Computed values

We ran DFT (r2SCAN) on Cl in hcp Ru at the symmetric tilt grain boundary with boundary plane (112̄2) and rotation axis [11̄00] (one solute atom per 0.95 nm²) (remark: not checked against measurements; the host has moments that may be an artifact) and found that its free-surface segregation energy from a substitutional site in bulk Ru (negative if bound) (solute left where the cleavage finds it) is -5.79 eV.
We ran DFT (r2SCAN) on W at the coincidence interface of Ru(0001) with Ta-terminated WC-type TaN(0001) (one solute atom per 1.01 nm², matched at 16:13 surface cells, rotated by 13.9°, TaN strained by 2.2% and 2.2%) (remark: not checked against measurements; an idealized interface, with no sites tried inside the TaN; the host has moments that may be an artifact; the conductor would break within itself first) and found that its free-surface segregation energy from a substitutional site in bulk Ru (negative if bound) (solute on the TaN fracture surface) is 1.67 eV.
We ran DFT (r2SCAN) on molybdenum segregated at the Ru(0001)∥Si-terminated 3C-SiC(111) coincidence interface (one solute atom per 0.76 nm², matched at 4:3 surface cells, rotated by 30°, SiC strained by 1.4% and 1.4%) (remark: not checked against measurements; an idealized interface, with no sites tried inside the SiC) and found that its free-surface segregation energy from a substitutional site in bulk Ru (negative if bound) (solute on the Ru fracture surface) is -0.34 eV.